NiSO4 (space group Cmcm) was studied in r2SCAN+U, where its formation energy equals -1.52 eV/atom. Experiment gives it a formation enthalpy of -891 kJ/mol.
Nb3Sc2Si4 (space group P2_1/c) was studied in r2SCAN meta-GGA, where its formation energy equals -0.87 eV/atom.